amorphous oxide of Ga and Zn in the atomic ratio 1:2, Zn atom (bonded to 4 O; 3.67 Å from the defect) at an O vacancy holding two H (charge +2; as one H on metal and a hydroxyl; the missing O was bonded to 2 Ga and 1 Zn; nearest metals Ga at 1.8 Å, Ga at 1.9 Å, Zn at 2.3 Å, Zn at 2.7 Å and Zn at 3.6 Å) by DFT (r2SCAN) (remark: not checked against measurements; a learned potential made the glass; without the cell's charged background, about 0.2 eV higher per unit of positive charge; with the core hole its sign may differ) => Zn 1s binding energy shift without final-state effects, relative to the Zn average in the defect-free film 0.40 eV, initial-state Zn 1s core-level binding energy shift relative to the same atom in the defect-free structure 0.18 eV
InGaZnO4 in the amorphous state, Zn atom (bonded to 4 O; 2.53 Å from the defect) at interstitial H (charge +1; as a hydroxyl; nearest metals Zn at 2.5 Å, In at 2.6 Å, Ga at 3.0 Å, In at 3.0 Å and In at 3.2 Å) by DFT (r2SCAN) (remark: not checked against measurements; a learned potential made the glass; includes a lasting rearrangement of the glass; without the cell's charged background, about 0.2 eV higher per unit of positive charge; with the core hole its sign may differ) => Zn 1s binding energy shift without final-state effects, relative to the Zn average in the defect-free film 0.20 eV, initial-state Zn 1s core-level binding energy shift relative to the same atom in the defect-free structure -0.05 eV